First-principles data

reaction Ti(CH3CH(CH3)O)2(NH3)* → Ti(CH3CH(CH3)O)(NH3)* + CH3CH(CH3)O* on N/Ti-terminated TiN(100) | rev-vdW-DF2 | titanium-oxygen distance in the activated complex (bond being broken): 3.17 Å | rigid-slab imaginary frequency at the first-order saddle point, given as a positive number: 17 cm-1 | net atomic Bader charges summed over the adsorbate in the transition state: 0.04 e | ΔZPE‡ (forward): -0.02 eV